1. tetragonal Zn2Au4LaCa in P4/mmm: r²SCAN computed energy band gap 0.00 eV
2. orthorhombic PbRaSe2 in Pmm2: HSE06 computed energy band gap 1.63 eV
3. monoclinic ULi5Se5 in C2/m: r²SCAN computed energy band gap 1.27 eV
4. C24H30N8NiO12 in P-1: r2SCAN+rVV10 computed energy band gap 0.00 eV